DFT results

* zero-bias junction of FE Hf₀.₅Zr₀.₅O₂(001) (Pca2_1) with N-terminated TiN(111) on both sides, 8 cation planes thick, ordered alloy, rock-salt TiN strained to fit the film, abrupt single-domain model, polarization counted from cubic fluorite, with 1/2 O added for each outermost cation at its top interface, polarized away from the top interface, at the interface that the polarization points away from: r2SCAN+rVV10 (remark: not checked against measurements; an electrode reconstructed) Hf(film)–Ti(electrode) contacts per unit interface area 10.1 per nm², shortest Hf(film)–Ti(electrode) distance 3.32 Å, mean contact distance d(Hf_film–Ti_electrode) 3.62 Å
* zero-bias junction of FE HfO₂(001) (Pca2_1) with Ti-terminated TiN(111) on both sides, 8 cation planes thick, rock-salt TiN strained to fit the film, abrupt single-domain model, polarization counted from cubic fluorite, with 1/2 O added and 1/2 H added for each outermost cation at its top interface, polarized away from the top interface, at the interface that the polarization points away from: r2SCAN+rVV10 (remark: not checked against measurements) Hf(film)–Ti(electrode) contacts per unit interface area 24.2 per nm², shortest Hf(film)–Ti(electrode) distance 3.02 Å, mean contact distance d(Hf_film–Ti_electrode) 3.44 Å
* a shorted capacitor of polar (Pca21) Hf0.5Zr0.5O2 (001) on Ti-ended TiN(111) and under Al(111), 8 cation planes thick, ordered alloy, rock-salt TiN and fcc Al strained to fit the film, abrupt single-domain model, polarization counted from cubic fluorite, polarized toward the top interface, at the interface that the polarization points away from: r2SCAN+rVV10 (remark: not checked against measurements; the top electrode is strained by up to 6.9%; an electrode reconstructed) Hf(film)–Ti(electrode) contacts per unit interface area 13.9 per nm², shortest Hf(film)–Ti(electrode) distance 2.96 Å, mean contact distance d(Hf_film–Ti_electrode) 3.48 Å